compound; space group; system; functional; remark; result
Al2Cu; I4/mcm; Ag_Al defect; GGA-PBEsol; not checked against measurements; "formation energy relative to the most stable Ag site in the extreme Cu-rich limit, where a native defect has zero formation energy 0.00 eV; formation energy relative to the most stable Ag site in the extreme Al-rich limit, where a native defect has zero formation energy 0.60 eV; defect formation energy relative to the lowest-energy Ag site, with chemical potentials halfway between their extremes 0.00 eV"
TiSi2; Fddd; Ag_Si defect, a < b < c; r²SCAN; not checked against measurements; "formation energy relative to the most stable Ag site in the extreme Ti-rich limit, where a native defect has zero formation energy 0.00 eV; formation energy relative to the most stable Ag site in the extreme Si-rich limit, where a native defect has zero formation energy 3.45 eV; defect formation energy relative to the lowest-energy Ag site, with chemical potentials halfway between their extremes 0.71 eV"
CoSi2; Fm-3m; Ag_i defect; RPBE; "not checked against measurements; may not be converged with the cell's size"; "formation energy relative to the most stable Ag site in the extreme Co-rich limit, where a native defect has zero formation energy 0.66 eV; formation energy relative to the most stable Ag site in the extreme Si-rich limit, where a native defect has zero formation energy 1.55 eV; defect formation energy relative to the lowest-energy Ag site, with chemical potentials halfway between their extremes 1.10 eV"